* Pt3TeSe5 [Cm, #8], +1.6% biaxial strain in the (010) plane: PBE+D3(BJ) density of states N(E) averaged over approximately EF ± 0.2 eV 0.287 states/eV per atom, E_strain 4.274 meV/atom, mean in-plane stress (negative in compression) 2.036 GPa
* PdPtSi2 [Pmn21, #31], +2.25% shear strain between [001] and [100]: r²SCAN+rVV10 density of states N(E) averaged over approximately EF ± 0.2 eV 0.217 states/eV per atom
* Sn2Cu2AuAg3 [Amm2, #38]: GGA-PBEsol density of states N(E) averaged over approximately EF ± 0.2 eV 0.270 states/eV per atom
* WTaN2 [P3m1, #156]: LDA (VWN) density of states N(E) averaged over approximately EF ± 0.2 eV 0.625 states/eV per atom